DFT results

formula & system & method & result \\
\hline
hexagonal GaN & defect pair of Cd replacing Ga and Mn replacing Ga, charge 0, spin 3/2, about Cs symmetry, nucleus: Ga with 4 N at 1.94 to 1.95 Å, 3.22 Å from the atom with the most spin, mean of 2 alike & DFT-HSE06 & nuclear quadrupole coupling constant (NQCC) of gallium-69 4.09 MHz; EFG asymmetry parameter η 0.80; local spin population from Voronoi analysis 0.013 electrons; s-orbital spin population in the atom's PAW sphere 0.003 electrons; integrated p spin density inside the atomic PAW sphere 0.007 electrons; atomic d spin population ρ$_{d}$ (PAW sphere) 0.003 electrons \\
monoclinic Ga$_{2}$O$_{3}$ & defect pair of Mg replacing Ga and Sn replacing Ga, charge +1, spin 1/2, on the Ga site with 6 O at a mean 2.00 Å and the Ga site with 6 O at a mean 2.00 Å, about C1 symmetry, nucleus: Ga with 4 O at 1.81 to 1.92 Å, 1.92 Å from the atom with the most spin & r2SCAN on HSE06 geometries & nuclear quadrupole coupling constant (NQCC) of gallium-69 29.8 MHz; local spin population from Voronoi analysis -0.006 electrons \\